Calculated properties

Task: estimate the PBEsol result for the trigonal SrGeTeO₆ (112̄0) surface (space group P312) (5.1 Å thick film).
Answer: E_surf 1.02 J/m2

Q: What does r2SCAN give for the tetragonal Hf₅CoZn₄ (1 1 0) surface (space group P4/mmm) (6.8 Å thick film)?
A: The E_surf is 1.88 J/m2.

Q: What does r2SCAN give for Te substituting for B in AlB2-type TaB2 (space group P6/mmm) (1 in 16)?
A: The energy of substitution is 10.83 eV.

Q: What does PBEsol give for monoclinic Cd₆ZnHg₃Se₂Te₈ (space group Pm)?
A: The ΔH_mix relative to Cd₃Hg₂SeTe₄ (R3m) and Cd₃Zn₂SeTe₄ (R3m) is 1.083 meV per atom.

Q: What does SevenNet-0 (machine-learned potential) give for tetragonal Nb₅VW₄ (space group P4/mmm)?
A: The enthalpy of formation is -0.10 eV/atom.

Task: estimate the PBEsol result for the orthorhombic MnCoGe (0 1 0) surface (space group Pnma) (5.6 Å thick film).
Answer: E_surf 2.23 J/m2

Q: What does HSE06 give for the rhombohedral SrAl (112̄0) surface (space group R3̄m) (4.5 Å thick film)?
A: The density of states within about 0.2 eV of the Fermi energy is 0.923 states/eV per atom.

Q: What does HSE12 give for the (100) surface of CuIrS2 (space group P21/m) (11.8 Å film)?
A: The calculated energy gap is 2.10 eV.

Task: estimate the HSE06 result for a neutral Ga vacancy (site 5 of 6) in In2Ga6AsSb7 (space group Cm) (48-atom cell) (remark: doubtful).
Answer: total spin moment per cell 0.500 Bohr magnetons and maximum site-projected spin moment 0.086 Bohr magnetons

Q: What does PBEsol give for the tetragonal CsRh₂As₂ (1 0 1) surface (space group I4/mmm) (11.5 Å thick film)?
A: The work function Φ is 3.97 eV.

Task: estimate the B3PW91 result for a neutral missing F atom in cubic Fr₂AgGaF₆ (space group Fm3̄m) (supercell of 30 atoms) (remark: doubtful).
Answer: total spin moment per cell 0.500 Bohr magnetons and maximum site-projected spin moment 0.167 Bohr magnetons

Task: estimate the HSE06 result for a neutral missing Ba atom (18-fold site) in rhombohedral Ba₃Cu₃Si₂ (space group R3̄m) (vs. pure elements, 32 atoms/cell) (remark: doubtful: it includes the strain energy of another functional's geometry).
Answer: ΔEf 0.55 eV

Task: estimate the r2SCAN result for the orthorhombic Sc₅SbSe₄ (1 0 0) surface (space group Immm) (11.0 Å thick film).
Answer: mean NN distance 2.726 Å, separation of the film's two opposite outermost atomic planes 9.254 Å and minimum interatomic distance 2.655 Å

Q: What does LDA give for the tetragonal Co₅Ga₄Al (1 1 0) surface (space group P4/mmm) (8.0 Å thick film)?
A: The density of states within about 0.2 eV of the Fermi energy is 0.764 states/eV per atom.

Q: What does r2SCAN give for K at the La position (site 1 of 2) in cubic La₂O₃ (on 1 of 16 sublattice sites)?
A: The total spin moment per cell is 2 Bohr magnetons and the maximum site-projected spin moment is 0.152 Bohr magnetons.

Q: What does CAM-B3LYP give for monoclinic Ag₄Cd₂SiGeS₈ (space group Pm)?
A: The median energy of optical transitions is 10.02 eV.

Task: estimate the r2SCAN+D3(BJ) result for the (11-20) surface of Ga5N2As2Sb (space group R3m) (5.6 Å film).
Answer: E_surf 0.50 J/m2

Task: estimate the HSE06 result for a (100)-oriented film of Zn₂InAl₂ (thickness t ≈ 10 Å (ordered-cell indices)).
Answer: calculated energy gap 0.00 eV

Q: What does GW (G₀W₀@r2SCAN) give for orthorhombic Al₂BN₃ (space group Amm2)?
A: The calculated energy gap is 4.25 eV.

Task: estimate the MACE-MPA-0 (machine-learned potential) result for the tetragonal CaMnFeSi₂ (1 0 0) surface (space group I4̄m2) (3.8 Å thick film).
Answer: E_surf 1.51 J/m2

Q: What does PBEsol give for orthorhombic YMoN₃ (space group Pmc2₁) (remark: without LO-TO splitting)?
A: The highest Γ-point phonon frequency is 904 cm-1.

Task: estimate the PBEsol+DMFT result for a neutral missing Ga atom in hexagonal PdGaO₂ (space group P6₃/mmc) (supercell of 32 atoms).
Answer: max. long-lived d moment (PM state) 0.109 Bohr magnetons and max. d-shell μ_inst 0.925 Bohr magnetons

Q: What does r2SCAN give for a neutral missing Pt atom (site 1 of 2) in tetragonal Ca₈Pt₅Au (space group I4̄) (supercell of 28 atoms)?
A: The density of states within about 0.4 eV of the Fermi energy is 0.407 states/eV per atom.

Task: estimate the r2SCAN result for NbCrB8 (space group C2/m).
Answer: K0 261 GPa

Q: What does PBEsol give for S substituting for Se (site 1 of 2) in Y4AsSe3 (space group Cmmm) (1 in 12)?
A: The density of states within about 0.4 eV of the Fermi energy is 0.407 states/eV per atom.

Task: estimate the r2SCAN+SOC result for Li at the Pd position (site 3 of 5) in tetragonal Pd₁₂Au₃Bi (space group P4/mmm) (on 1 of 24 sublattice sites).
Answer: density of states within about 0.4 eV of the Fermi energy 0.958 states/eV per atom

Q: What does r2SCAN give for tetragonal Ca₅Pd₄Ag (space group P4/mmm)?
A: The mean atomic volume is 22.2 Å³ per atom.

Q: What does r2SCAN give for O at the F position (next to 1 V) in tetragonal Cs₂VF₄ (space group I4/mmm) (on 1 of 20 sublattice sites) (remark: not the ground state; doubtful: the run may have ended in a false, metastable or unconverged electronic or spin state)?
A: The mean dopant–nearest-neighbour distance is 1.777 Å.

Task: estimate the PBEsol result for S at the N position (site 3 of 3) in tetragonal Ti₂Nb₂CN₃ (space group P4mm) (on 1 of 12 sublattice sites).
Answer: energy of substitution 3.20 eV

Q: What does HSE06 give for a neutral missing C atom (site 2 of 2) in a sheet of ZnB₂C₈N₈ (supercell of 19 atoms) (remark: doubtful)?
A: The IP is 9.62 eV.

Q: What does r2SCAN give for the (100) surface of HgZn4S4Se (space group Imm2) (5.8 Å film)?
A: The E_surf is 0.48 J/m2.

Task: estimate the PBEsol result for a neutral missing Ir atom in tetragonal Ti₂IrGe₂ (space group P4/mnc) (vs. pure elements, 40 atoms/cell).
Answer: ΔEf 2.18 eV